DFT results

Crystal & Space group & Theory & Bulk modulus [GPa] \\
\hline
BiSn3Se6 & P21/m & r²SCAN+rVV10 & 31 \\